{"formula": "single adatom of Bi at a step of type A (square microfacet) on Ag(111)", "xc": "r2SCAN+rVV10", "closest Ag contact distance at the base of the step [Å]": 2.90, "Bader net atomic charge at the bottom of the step [e]": 0.08, "absolute Hirshfeld spin magnetic moment at the base of the step [μ_B]": 0.00}